compound & symmetry & method & ε$_{misfit}$ on AlN(0001) (best match with symmetry retained) [%] & minimal coincident interface area (MCIA) with AlN(0001) at 2% tolerance [Å²] & in-plane strain for the best simple symmetry-conserving match to (0001)-oriented AlN [%] & epitaxial strain on AlN(0001) (best simple match) [%] \\
\hline
inverse perovskite InSc$_3$N & - & r²SCAN & 1.4 & 33 & 1.4 & 1.4 \\
GaTa$_4$C$_3$ & P6$_3$/mmc & r²SCAN & 1.0 & 8 & 1.0 & 1.0 \\